compound & space group & theory & lattice parameter a [Å] & c [Å] & density [g/cm³] & nearest-neighbor distance averaged over all atoms [Å] & shortest bond length from Mg to its first coordination sphere [Å] & maximum distance from Mg to its first-shell neighbors [Å] \\
\hline
MgAg2SiS4 & I-4 & PBEsol & 5.606 & 10.72 & 3.907 & 2.271 & 2.439 & 2.439 \\